DFT results

## PuSn3(100) surface (#221), top layer PuSn, then 2 Sn
DFT-r2SCAN results
work function: 3.43 eV

## Sc6Pd7Al16 (Fm-3m), (100) surface, ending in 4 Al over Sc4Pd3
DFT-r2SCAN results
work function: 4.23 eV